Computed values

Q: What does PET-OMat-S (machine-learned potential) give for Si4SnGe3 (space group Fmm2)?
A: The cell volume per atom is 23 Å^3/atom.

Task: estimate the r2SCAN result for Al4Y (space group #74).
Answer: mean density of states in a window of roughly ±0.4 eV centred on EF 0.276 states/eV per atom

Q: What does PBE give for a neutral Si vacancy (next to 3 Co, 1 Ni and 6 Si) in Co2NiSi6 (space group #164) (simulation box of 36 atoms)?
A: The average outward relaxation of the first-neighbor shell around the defect is -0.007 Å and the maximum host-atom displacement is 0.104 Å.

Q: What does PBEsol give for SSn2Te (space group #8)?
A: The closest atom–atom distance is 2.885 Å.

Task: estimate the PBE result for 2H-AlP.
Answer: B0 83 GPa
Measurements on AlP (F-43m) find a bulk modulus of 95 GPa.

Q: What does r2SCAN give for a (001)-oriented HfN3Zr2 surface (space group #139) (13.8 Å thick)?
A: The vacuum work function is 2.0 eV.

Q: What does r2SCAN give for a (110)-oriented MgO surface (8.8 Å thick)?
A: The IP is 4.8 eV.
In experiments on MgO (Fm-3m), the ionisation energy is 6.7 eV (MIES).

Q: What does PBE+D3(BJ) give for a sheet of NiSe (space group #129) (2-layer slab)?
A: The vacuum work function is 4.9 eV.